cubic boron nitride (space group F-43m, No. 216), vacancy on the B sublattice adjacent to a vacancy on the N sublattice, charge +2, spin 1, about C3v symmetry, nucleus: B with 4 N at 1.56 to 1.57 Å, 2.9 Å from the atom with the most spin, mean of 3 alike | r2SCAN on HSE06 geometries (remark: in a test radical the isotropic part was over 25% off the all-electron value) | isotropic ¹¹B hyperfine coupling constant -1.35 MHz | dipolar hyperfine coupling T of ¹¹B (A∥ = a_iso + 2T) 0.37 MHz